First-principles data

Within DFT (r2SCAN), a neutral V vacancy (site 2 of 2) in ScV2AlO6 in R3 (40-atom cell) is found to have a mean outward shift of the defect site's first shell of neighbours of 0.195 Å and a largest shift of a host atom of 0.262 Å.
A neutral Mo vacancy in Mo3Cr in Pm-3n (32-atom cell) was studied in DFT (r2SCAN), where its mean outward shift of the defect site's first shell of neighbours equals -0.037 Å and its largest shift of a host atom equals 0.155 Å.
Within DFT (r2SCAN), a Mg_Rh^0 center in MgRh2PdB in P4/mmm (30-atom host supercell) is found to have a mean outward shift of the defect site's first shell of neighbours of 0.149 Å and a largest shift of a host atom of 0.184 Å.
A V_Hg^0 center (next to 1 S, 1 Se and 2 Te) in Hg4SSe2Te in P1 (32-atom host supercell) was studied in DFT (r2SCAN), where its mean outward shift of the defect site's first shell of neighbours equals -0.305 Å and its largest shift of a host atom equals 0.429 Å.
A Ga_Pd^0 center (site 1 of 5) in Pd12GaSb3 in P4/mmm (32-atom host supercell) was studied in DFT (r2SCAN), where its mean outward shift of the defect site's first shell of neighbours equals -0.067 Å and its largest shift of a host atom equals 0.115 Å.
A V_Co^0 center in Ir2CoAl3 in P4/mmm (24-atom host supercell) was studied in DFT (r2SCAN), where its mean outward shift of the defect site's first shell of neighbours equals -0.037 Å and its largest shift of a host atom equals 0.039 Å.
Within DFT (r2SCAN), a Ca_Sn^0 center in CaSnN2 in R-3m (28-atom host supercell) is found to have a mean outward shift of the defect site's first shell of neighbours of 0.137 Å and a largest shift of a host atom of 0.138 Å.
Within hybrid DFT (HSE06), a V_Se^0 center (site 3 of 8) in ordered Cd0.625Zn0.375Se in P3m1 (48-atom host supercell) is found to have a mean outward shift of the defect site's first shell of neighbours of 0.021 Å and a largest shift of a host atom of 0.835 Å.
Within r2SCAN+D3(BJ), a S_Se^0 center (site 1 of 3) in TaW3S5Se3 in Cm (24-atom host supercell) is found to have a mean outward shift of the defect site's first shell of neighbours of -0.022 Å and a largest shift of a host atom of 0.029 Å.
Within DFT (r2SCAN), a neutral Si vacancy in PtSiSb in Pbca (24-atom cell) is found to have a mean outward shift of the defect site's first shell of neighbours of 0.011 Å and a largest shift of a host atom of 0.452 Å.
Within DFT (r2SCAN), a V_Mg^0 center in MgSc2Sn2 in P4/mbm (30-atom host supercell) is found to have a mean outward shift of the defect site's first shell of neighbours of -0.240 Å and a largest shift of a host atom of 0.382 Å.
Within DFT (r2SCAN), a neutral Ti-on-Ge antisite in Ti6Ge2Si in P31m (54-atom cell) is found to have a mean outward shift of the defect site's first shell of neighbours of 0.049 Å and a largest shift of a host atom of 0.120 Å.
A Ru_Ni^0 center (next to 11 Ni and 1 Ru) in RuNi8 in I4/mmm (27-atom host supercell) was studied in DFT (r2SCAN), where its mean outward shift of the defect site's first shell of neighbours equals 0.017 Å and its largest shift of a host atom equals 0.021 Å.
Within DFT (PBEsol), a V_O^0 center in MnO2 in Pnnm (24-atom host supercell) is found to have a mean outward shift of the defect site's first shell of neighbours of 0.085 Å and a largest shift of a host atom of 0.146 Å.
Within DFT (r2SCAN), a neutral Pb vacancy in Pb2CdS3 in Immm (30-atom cell) is found to have a mean outward shift of the defect site's first shell of neighbours of 0.120 Å and a largest shift of a host atom of 0.282 Å.
Within DFT (r2SCAN), a V_Ru^0 center (site 2 of 2) in Ru in R-3m (36-atom host supercell) is found to have a mean outward shift of the defect site's first shell of neighbours of -0.006 Å and a largest shift of a host atom of 0.053 Å.
Within DFT (r2SCAN), a V_La^0 center (14-fold site) in La3Cu4P4 in Immm (33-atom host supercell) is found to have a mean outward shift of the defect site's first shell of neighbours of -0.077 Å and a largest shift of a host atom of 0.625 Å.
A neutral Ta-on-Nb antisite (site 4 of 5) in TaNb14Rh in P4/mmm (32-atom cell) was studied in DFT (r2SCAN), where its mean outward shift of the defect site's first shell of neighbours equals 0.008 Å and its largest shift of a host atom equals 0.021 Å.
A V_In^0 center (site 2 of 4) in In2AlAs2Sb in P1 (24-atom host supercell) was studied in DFT (r2SCAN), where its mean outward shift of the defect site's first shell of neighbours equals -0.243 Å and its largest shift of a host atom equals 0.597 Å.
A V_Zr^0 center (next to 4 C and 2 N) in Zr3Nb5C4N4 in P1 (32-atom host supercell) was studied in DFT (r2SCAN), where its mean outward shift of the defect site's first shell of neighbours equals 0.059 Å and its largest shift of a host atom equals 0.124 Å.
Within DFT (r2SCAN), a V_Sr^0 center in Ba2SrIn in P4mm (32-atom host supercell) is found to have a mean outward shift of the defect site's first shell of neighbours of -0.020 Å and a largest shift of a host atom of 0.524 Å.
Within DFT (r2SCAN), a neutral Ni-on-Si antisite in Ca3Ni4Si4 in I-43m (33-atom cell) is found to have a mean outward shift of the defect site's first shell of neighbours of 0.133 Å and a largest shift of a host atom of 0.197 Å.
A V_Ni^0 center (site 2 of 2) in Ni6InSn in P-6m2 (24-atom host supercell) was studied in DFT (r2SCAN), where its mean outward shift of the defect site's first shell of neighbours equals -0.012 Å and its largest shift of a host atom equals 0.136 Å.
Within DFT (PBEsol), a V_Fe^0 center in Nb2Fe in I4/mmm (27-atom host supercell) is found to have a mean outward shift of the defect site's first shell of neighbours of -0.053 Å and a largest shift of a host atom of 0.074 Å.